Mo2Ir3Zn intermetallic (#123) / r²SCAN / interband ε2 (0.5 eV): 50 / interband ε2 (0.75 eV): 38 / interband ε2 (1 eV): 41 / interband ε2 (1.25 eV): 33 / interband ε2 (1.5 eV): 34 / interband ε2 (2 eV): 36
La2NiCu3Si4 (lanthanum nickel copper silicide) (#115) / r²SCAN / interband ε2 (3 eV): 13 / interband ε2 (5 eV): 10
La4Sb2AsSe (P2/m) / r²SCAN+rVV10 / interband ε2 (0.5 eV): 1.2 / interband ε2 (0.75 eV): 0.46 / interband ε2 (1 eV): 0.45 / interband ε2 (1.25 eV): 1.8 / interband ε2 (1.5 eV): 4.6 / interband ε2 (2 eV): 7.7
GaAlSn intermetallic (#11) / r²SCAN / interband ε2 (3 eV): 8.0 / interband ε2 (5 eV): 1.9
Sc3Cu2Zn4 (C2/m) / r²SCAN / interband ε2 (0.5 eV): 98 / interband ε2 (0.75 eV): 61 / interband ε2 (1 eV): 33 / interband ε2 (1.25 eV): 23 / interband ε2 (1.5 eV): 19 / interband ε2 (2 eV): 11
Ca2AuGe3 (Fmmm) / r²SCAN / interband ε2 (0.5 eV): 18 / interband ε2 (0.75 eV): 35 / interband ε2 (1 eV): 21 / interband ε2 (1.25 eV): 17 / interband ε2 (1.5 eV): 13 / interband ε2 (2 eV): 15
LaNi2Ga (Pmma) / r²SCAN / interband ε2 (0.5 eV): 88 / interband ε2 (0.75 eV): 66 / interband ε2 (1 eV): 40 / interband ε2 (1.25 eV): 30 / interband ε2 (1.5 eV): 23 / interband ε2 (2 eV): 16
Nb3VRu intermetallic (#12) / r²SCAN / interband ε2 (0.5 eV): 120 / interband ε2 (0.75 eV): 66 / interband ε2 (1 eV): 53 / interband ε2 (1.25 eV): 45 / interband ε2 (1.5 eV): 40 / interband ε2 (2 eV): 32
MgPd6Cu2 intermetallic (#164) / r²SCAN / interband ε2 (0.5 eV): 105 / interband ε2 (0.75 eV): 69 / interband ε2 (1 eV): 43 / interband ε2 (1.25 eV): 31 / interband ε2 (1.5 eV): 26 / interband ε2 (2 eV): 16
Ba2AgAl4Ge3 (barium silver aluminum germanide) (#115) / r²SCAN / interband ε2 (0.5 eV): 71 / interband ε2 (0.75 eV): 31 / interband ε2 (1 eV): 28 / interband ε2 (1.25 eV): 26 / interband ε2 (1.5 eV): 27 / interband ε2 (2 eV): 20
Mg4TiRh5 intermetallic (#123) / r²SCAN / interband ε2 (0.5 eV): 69 / interband ε2 (0.75 eV): 44 / interband ε2 (1 eV): 29 / interband ε2 (1.25 eV): 18 / interband ε2 (1.5 eV): 16 / interband ε2 (2 eV): 14
RuPtAg intermetallic (#129) / r²SCAN / interband ε2 (3 eV): 16 / interband ε2 (5 eV): 4.4
CaY2Bi2 intermetallic (#127) / r²SCAN+rVV10 / interband ε2 (3 eV): 13 / interband ε2 (5 eV): 8.6
Y6GeTe2S3 (C2/m) / r²SCAN / interband ε2 (3 eV): 6.1 / interband ε2 (5 eV): 6.8
SrAgSi (strontium silver silicide) (#119) / r²SCAN / interband ε2 (3 eV): 6.9 / interband ε2 (5 eV): 4.9
Ni3Te4Se2 (#12) / r²SCAN / interband ε2 (0.5 eV): 70 / interband ε2 (0.75 eV): 45 / interband ε2 (1 eV): 38 / interband ε2 (1.25 eV): 29 / interband ε2 (1.5 eV): 31 / interband ε2 (2 eV): 22
Sc6AuAs2Se3 (C2/m) / r²SCAN / interband ε2 (3 eV): 6.7 / interband ε2 (5 eV): 9.2
Ru2GeSi (#123) / r²SCAN / interband ε2 (3 eV): 21 / interband ε2 (5 eV): 6.3
W3Mo (Immm) / r²SCAN / interband ε2 (3 eV): 23 / interband ε2 (5 eV): 23
SrRuIrGa2 intermetallic (#119) / r²SCAN / interband ε2 (0.5 eV): 29 / interband ε2 (0.75 eV): 41 / interband ε2 (1 eV): 52 / interband ε2 (1.25 eV): 31 / interband ε2 (1.5 eV): 18 / interband ε2 (2 eV): 12
La2Rh5SnB2 (P4/mbm) / r²SCAN / interband ε2 (0.5 eV): 44 / interband ε2 (0.75 eV): 20 / interband ε2 (1 eV): 15 / interband ε2 (1.25 eV): 13 / interband ε2 (1.5 eV): 13 / interband ε2 (2 eV): 15
Ba2Au2In3 intermetallic (#12) / r²SCAN / interband ε2 (0.5 eV): 71 / interband ε2 (0.75 eV): 47 / interband ε2 (1 eV): 40 / interband ε2 (1.25 eV): 34 / interband ε2 (1.5 eV): 24 / interband ε2 (2 eV): 16
LaIrPtIn5 intermetallic (#44) / r²SCAN / interband ε2 (0.5 eV): 35 / interband ε2 (0.75 eV): 41 / interband ε2 (1 eV): 38 / interband ε2 (1.25 eV): 34 / interband ε2 (1.5 eV): 27 / interband ε2 (2 eV): 20
TaPd6Ga (P4/mmm) / r²SCAN / interband ε2 (0.5 eV): 7.2 / interband ε2 (0.75 eV): 11 / interband ε2 (1 eV): 35 / interband ε2 (1.25 eV): 51 / interband ε2 (1.5 eV): 48 / interband ε2 (2 eV): 34